Simulation summary

When gaseous RuH(hfac)(CO)2 (name: dicarbonyl(hexafluoroacetylacetonato)hydridoruthenium) is calculated with ωB97X-D3(BJ), the Ru-H distance (center to ligand) is 1.534 Å, the Ru-O distance (center to ligand) is 2.069 Å, the Ru-C distance (center to ligand) is 1.868 Å, the C-Ru-C angle is 91 degrees, the C-Ru-H angle is 85 degrees and the smallest C-Ru-O angle is 91 degrees.

We ran ωB97X-D3(BJ) on the gas-phase ligand exchange RuHF4 + SiH4 → RuH2F3 + SiH3F (remark: a species has a lower, rearranged form; a species is a high-lying doublet, not what would really form) and found that its Ru-H distance (new bond in the first product) is 1.53 Å, its Ru-H Mayer bond order (new bond in the first product) is 0.94 and its Hirshfeld charge on the Ru in the first product is 0.71 e.